Simulation summary

Ca₅Pb₄Al (No. 123) was studied in r2SCAN-L, where its cell volume per atom equals 28.8 Å3/atom. Within PET-MAD-S 1.6 (machine-learned potential), In4SnSe8 (R3m) is found to have a formation energy per atom of -0.61 eV/atom. MgMnW₂O₈ (No. 3) (spins up-up-down) was studied in PBEsol+U, where its highest spin moment of any atom equals 4.584 Bohr magnetons and its energy relative to the solution from a ferromagnetic initial guess equals -5.571 meV per Mn atom. Within GGA-PBEsol, HCoOCl (No. 186) (spins parallel) is found to have a mass density of 3.868 g/cc and an average nearest-neighbor distance ⟨d_NN⟩ of 1.618 Å. Within r²SCAN, CaMgAg4Si2S8 (Amm2) (remark: doubtful) is found to have a hole effective mass (harmonic mean over directions) of 1.520 m_0. Within r²SCAN, HfPd₇ (No. 225) (at 1.5 GPa) is found to have a cell volume per atom of 15.3 Å3/atom. Within MACE-MPA-0 (machine-learned potential), PtNi₂Ga (No. 119) is found to have a G_Hill of 60.71 GPa, an aggregate Young's modulus Y (VRH) of 164.5 GPa, an elastic stiffness coefficient c11 of 249.8 GPa, an elastic stiffness coefficient c12 of 157.8 GPa, an elastic stiffness coefficient c13 of 167.7 GPa and an elastic stiffness coefficient c33 of 219.8 GPa. Within DFT-LDA, lanthanum bromide (No. 148) (on the lattice of YBr3) is found to have a bulk modulus K of 14 GPa.